GaInS$_{2}$Se (Cm), S-site As (As$_\text{S}$) (next to 1 Ga and 2 In), on 1 of 12 sublattice sites / HSE / energy of substitution: 1.80 eV
PtTaSSe$_{3}$ (P3m1), Se-site As (As$_\text{Se}$) (site 3 of 3), on 1 of 12 sublattice sites / rVV10 / energy of substitution: 0.66 eV